Computed values

Crystal  Symmetry  System  Functional  Result
orthorhombic CdHfBi  Fmmm  -  GGA-PBEsol  density of electronic states g(E) within roughly 0.4 eV on either side of the Fermi level 0.488 states/eV per atom
orthorhombic CrB4  Immm  -  HSE06  density of electronic states g(E) within roughly 0.4 eV on either side of the Fermi level 0.087 states/eV per atom
triclinic Ca3NiGa3  P-1  palladium incorporated on the nickel sublattice (Pd_Ni), 1 in 4  BLYP  density of electronic states g(E) within roughly 0.4 eV on either side of the Fermi level 0.663 states/eV per atom
orthorhombic AgNiPtO4  Imma  -  BEEF-vdW  density of electronic states g(E) within roughly 0.4 eV on either side of the Fermi level 0.230 states/eV per atom; spin polarization P close to the Fermi level 74.41 %; maximum site-projected spin moment 0.802 μ_B
CaIrAl4Si2  P4/mmm  -  r2SCAN+SOC  density of electronic states g(E) within roughly 0.4 eV on either side of the Fermi level 0.201 states/eV per atom
BaPd6Sb4  P-6m2  As substituting for Sb (9-fold site), 1 in 12  GGA-PBEsol  density of electronic states g(E) within roughly 0.4 eV on either side of the Fermi level 0.481 states/eV per atom
orthorhombic HfTi2N  Cmmm  chromium incorporated on the titanium sublattice (Cr_Ti), 1 in 18  r²SCAN  density of electronic states g(E) within roughly 0.4 eV on either side of the Fermi level 0.501 states/eV per atom
trigonal AuCu2Sn3  P-3m1  -  HSE12s  density of electronic states g(E) within roughly 0.4 eV on either side of the Fermi level 0.273 states/eV per atom